Calculated properties

In7P5As2 (space group I-4m2), Zn on the In site (Zn_In) (site 2 of 4), 1 out of 14
functional: HSE06 hybrid DFT
theoretical E_gap (HOMO-LUMO): 0.000 eV

CaCoS2O8 (space group C2/m), neutral H at an interstitial site (H_i), calculated in a cell of 36 atoms
functional: r2SCAN0
theoretical E_gap (HOMO-LUMO): 1.582 eV
net spin magnetization integrated over the cell: 8 Bohr magnetons
largest local spin magnetic moment μ_spin: 2.749 Bohr magnetons

Hg3SeTe2 (space group P3m1), neutral O at an interstitial site (O_i), calculated in a cell of 36 atoms
functional: HSE06 hybrid DFT
theoretical E_gap (HOMO-LUMO): 0.020 eV

Pb5CdSe3Te3 (space group Pmm2), neutral Te-on-Pb antisite (site 1 of 5), 24-atom cell
functional: r2SCAN meta-GGA
remark: doubtful: the moment doesn't fit the electron count, so bands are partly filled on this k-mesh
theoretical E_gap (HOMO-LUMO): 0.000 eV

Zn2In2S5 (space group R3m)
functional: optB88-vdW
theoretical E_gap (HOMO-LUMO): 0.074 eV

Ca2Sb2O7 (space group Imma), Ir on the Sb site (Ir_Sb) (site 1 of 2), 1 out of 8
functional: TASK
theoretical E_gap (HOMO-LUMO): 1.054 eV

Ga2AlPAs2 (space group P3m1), neutral As vacancy (site 3 of 4), 48-atom cell
functional: DFT-LDA
remark: doubtful: the moment doesn't fit the electron count, so bands are partly filled on this k-mesh
theoretical E_gap (HOMO-LUMO): 0.000 eV

Ba3Mg2Cu2Sb4 (space group P-3m1), neutral Ba-site vacancy (V_Ba) (9-fold site), calculated in a cell of 44 atoms
functional: DFT-LDA
theoretical E_gap (HOMO-LUMO): 0.000 eV